crystal	space group	method	enthalpy of mixing ΔH_mix from the Pm end members In2Ga3Al3N8 and Y2Ga3Al3N8 [meV/atom]
monoclinic Al3Ga3InYN8	Pm	PBEsol	1.208